Calculated properties

Fe5Pt6Ni (space group Cmmm), neutral Fe vacancy (site 1 of 3), 36-atom cell by PBEsol → density of states within about 0.4 eV of the Fermi energy 0.931 states/eV per atom, spin polarisation of the electronic states near the Fermi level -36.92 %, total spin magnetic moment of the cell 49.99 μB, max. atomic spin moment ms 3.074 μB
orthorhombic Ca2 Ni2 Zn1 (100) (space group Immm), 4.1 Å thick layer by PBEsol → work function 3.21 eV
tetragonal In1 O4 P1 (space group I-4) by LDA (remark: doubtful: it includes the strain energy of another functional's geometry) → formation energy -2.17 eV per atom
NaRuBi2O6 (space group R3), S substituting for O (3-fold site), 1 in 18 by BLYP → density of states within about 0.4 eV of the Fermi energy 0.485 states/eV per atom
trigonal Si1 Ti2 (space group P31m), neutral missing Si atom (site 2 of 2), 27-atom simulation cell, Si-rich chemical potentials by LDA (remark: doubtful: it includes the strain energy of another functional's geometry) → defect formation energy 3.96 eV
LiSc2NbN4 (space group Fmm2), O substituting for N (next to 1 Li, 1 Nb and 4 Sc), 1 in 16 by r2SCAN+D3(BJ) → substitution energy E_sub -2.74 eV
monoclinic Cr1 Rh2 Te4 (001) (space group C2/m), 5.9 Å thick layer by LDA (remark: doubtful: it includes the strain energy of another functional's geometry) → surface energy 1.21 J/m²
triclinic Ge6 S1 Se3 Te2 (space group P1), Bi on the Te site (site 2 of 2), substituted fraction x = 1/8 by HSE06 (remark: doubtful: it includes the strain energy of another functional's geometry) → substitution energy E_sub 1.42 eV